Computed values

crystal	case	method	remark	area-normalised count of contacts from film oxygen to electrode molybdenum [per nm²]	shortest O(film)–Mo(electrode) distance [Å]	average O–Mo contact length (O in the film, Mo in the electrode) [Å]	area-normalised count of contacts from film hafnium to electrode molybdenum [per nm²]	shortest Hf(film)–Mo(electrode) distance [Å]	average Hf–Mo contact length (Hf in the film, Mo in the electrode) [Å]
ferroelectric o-phase (Pca21) Hf<sub>0.5</sub>Zr<sub>0.5</sub>O<sub>2</sub> (001) layer between two grounded Mo (110) contacts	8 cation planes thick, ordered alloy, bcc Mo strained to fit the film, abrupt single-domain model, polarization counted from cubic fluorite, with 1/2 O added for each outermost cation at its top interface, polarized toward the top interface, at the interface that the polarization points toward	r2SCAN+rVV10	not checked against measurements	20.2	2.09	2.20	12.6	2.92	3.33